Simulation summary

r²SCAN run on CaAl2GeO6 (space group C2/c, #15) finished: electron mass (at 5° from the normal to the ab plane) = 0.45 m_e, electron mass (along b) = 0.49 m_e, electron mass (at 5° from a) = 0.50 m_e
r²SCAN+rVV10 run on La4B4Br5 (space group C2/m, #12) finished: mean Bader basin volume (La) = 23.1 Å³, mean Bader basin volume (B) = 12.8 Å³, mean Bader basin volume (Br) = 36.7 Å³